Simulation summary

When [PtCl(OH)4(H2O)]⁻ dissolved in water (octahedral, singlet) is calculated with ωB97M-V/SMD//B3LYP-D4 with no outer waters, the Wiberg bond order from Pt to Cl is 0.44, the lowest Wiberg bond order from Pt to hydroxide is 0.46, the highest Wiberg bond order from Pt to hydroxide is 0.61 and the Wiberg bond order from Pt to water is 0.27.